DFT results

G₀W₀@r2SCAN predicts that monoclinic BeHF in P2_1/c (start: r²SCAN) has a minimum direct gap from r²SCAN-based G₀W₀ of 10.13 eV and a direct QP gap minus fundamental QP gap (G_0W_0 from r2SCAN) of 0.56 eV.
DFT-PBE gives cubic LuScPt2 in Fm-3m an atomic volume of 19.1 Å³ per atom.
DFT-r2SCAN gives orthorhombic CsCr2NS2 in Pmm2 a site magnetic moment (max.) of 2.32 μB, a magnetization of 0.00 T and a lowest energy among non-FM spin configurations, referenced to FM of -95 meV per magnetic atom.
DFT-r2SCAN gives orthorhombic Tl3VO4 in Imm2 a net magnetization of 0.00 Bohr magnetons per atom.
HSEsol predicts that monoclinic Li3TlO3 in P2_1/c has a net magnetization of 0.00 Bohr magnetons per atom.
r2SCAN+U gives monoclinic Na2NiF4 in P2_1/c a site magnetic moment (max.) of 1.73 μB, a magnetization of 0.00 T and a lowest energy among non-FM spin configurations, referenced to FM of -27.4 meV per magnetic atom.
r2SCAN+rVV10 gives double perovskite Ba2YRuO6 a degree of spin polarisation of a current flowing in the best direction of 0.0 %, a largest altermagnetic splitting between spin-up and spin-down bands of 0.00 eV and a mean altermagnetic spin-splitting energy ⟨ΔE⟩ of 0.000 eV.
an independent-particle absorption spectrum (r2SCAN+U, shifted to HSE06's gap) gives KMnVO4 in P321 (gap: HSE06, wavelength: 589, thickness: 500) a computed blueshift of the optical absorption onset from the electronic band gap of 0.02 eV, a polarization anisotropy of the absorption onset of 0.09 eV, an α(589 nm) of 0.00 per μm, a theoretical maximum solar cell efficiency for a film 500 nm thick of 0.0 %, a n(589 nm) of 1.93 and a 589 nm birefringence of 0.027.